Computed values

1. hexagonal Ru in P63/mmc, Ti on one Ru site paired with F displaced from the center of a second, vacant Ru site, 96-site supercell, pair separation 3.44 Å, lattice-site separation 3.79 Å, 2 common host neighbors, F coordinated by 3 Ru: DFT-r2SCAN change in relaxation volume upon pair formation -0.1 Å^3, largest displacement among the host lattice atoms 0.06 angstrom, q_Bader(Ti) 1.42 e, shortest Ti-Ru interatomic distance 2.65 angstrom, offset Δr(Ti) from the lattice site 0.01 angstrom, q_Bader(F) -0.68 e
2. orthorhombic NiSi in Pnma, defect complex of Ga_Si with off-centre O_Ni, MnP prototype, 96-site cell, pair distance d = 2.95 Å vs 2.26 Å between their ideal sites, no host neighbors in common, O 3-fold coordinated by Si: DFT-r2SCAN change in relaxation volume upon pair formation -0.1 Å^3, largest displacement among the host lattice atoms 0.31 angstrom, q_Bader(Ga) 0.44 e, shortest Ga-Ni interatomic distance 2.42 angstrom, offset Δr(Ga) from the lattice site 0.17 angstrom, q_Bader(O) -1.73 e
3. cubic Mo in Im-3m, substitutional-interstitial Al-H pair (Al on the Mo site), 4.76 Å pair in a 108-site cell, 1 host atom common to both first shells, H–Mo coordination number 4: DFT-r2SCAN change in relaxation volume upon pair formation 0.0 Å^3, largest displacement among the host lattice atoms 0.12 angstrom, q_Bader(Al) 1.06 e, shortest Al-Mo interatomic distance 2.76 angstrom, offset Δr(Al) from the lattice site 0.00 angstrom, q_Bader(H) -0.53 e